Computed values

We ran DFT-r2SCAN on NaCaScF6 [P3] and found that its magnetization M is 0.00 μB/atom.

We ran DFT-r2SCAN on Ti2BSb [P6_3/mmc] and found that its magnetization M is 0.00 μB/atom.

When Lu3In [Pm-3m] is calculated with DFT-r2SCAN, the magnetization M is 0.00 μB/atom.

We ran optB86b-vdW on LaOBr [P4/nmm] and found that its magnetization M is 0.00 μB/atom.

We ran DFT-r2SCAN on ZrTiO4 [Pca21] and found that its magnetization M is 0.00 μB/atom.

We ran DFT-r2SCAN on TiNb2Ge2 [P4/mbm] and found that its magnetization M is 0.00 μB/atom.

We ran DFT-r2SCAN on TlSe-type KInS2 and found that its magnetization M is 0.00 μB/atom.

When RbLiHfTe3 [Pnma] is calculated with DFT-r2SCAN, the magnetization M is 0.00 μB/atom.

When Y2Sc3Pt2 [C2/c] is calculated with DFT-r2SCAN, the magnetization M is 0.00 μB/atom.

We ran DFT-r2SCAN on KIn4 [I4/mmm] and found that its magnetization M is 0.00 μB/atom.

We ran DFT-r2SCAN on CaYCuAs2 [P6_3mc] and found that its magnetization M is 0.00 μB/atom.

When PtAu [P4/nmm] is calculated with DFT-r2SCAN, the magnetization M is 0.00 μB/atom.

We ran r2SCAN+rVV10 on PtMoTe [P4/nmm] and found that its magnetization M is 0.00 μB/atom.

We ran DFT-PBE on LiScRuSn [F-43m] and found that its magnetization M is 0.00 μB/atom.

We ran r2SCAN+rVV10 on Li2MgSe2 [P-3m1] and found that its magnetization M is 0.00 μB/atom.

When YAlTe [P4/nmm] is calculated with r2SCAN+rVV10, the magnetization M is 0.00 μB/atom.